First-principles data

crystal	symmetry	case	functional	remark	heat of formation [eV atom⁻¹]	observed
chalcopyrite LiGaTe$_{2}$	-	-	DFT-LDA	doubtful: it includes the strain energy of another functional's geometry	-0.58	-
ScNbC$_{2}$	R-3m	-	SevenNet-l3i5 (machine-learned potential)	-	-0.63	-
BiSbTe3	R3m	-	PBE+D3	-	-0.20	-
Hf4CN3	C2/m	-	r2SCAN meta-GGA	doubtful: it includes the strain energy of another functional's geometry	-1.75	-
MoP	P-6m2	-	MS2	doubtful: it includes the strain energy of another functional's geometry	-0.59	-
Sn3SSe5	P31m	sheet, 1 layer	DFT-LDA	doubtful: it includes the strain energy of another functional's geometry	-0.31	-
SiCO$_{4}$	P1	-	DFT-LDA	doubtful: it includes the strain energy of another functional's geometry	-2.12	-
hexagonal PdTe	-	-	DFT (PBE)	-	-0.35	formation enthalpy -37.7 kJ/mol, or -0.195 eV/atom (kotulskite, 298.15 K)
211 MAX phase Ti$_{2}$AlC	-	-	PET-OMAD-S (machine-learned potential)	-	-0.76	-
NbMoS4	C2/m	sheet, 1 layer	SevenNet-l3i5 (machine-learned potential)	doubtful: it includes the strain energy of another functional's geometry	-0.95	-
MgZnO$_{2}$	R-3m	-	DFT (PBEsol)	-	-2.08	-
Ag$_{2}$CuAl	I-4m2	-	PET-OMat-S (machine-learned potential)	-	-0.05	-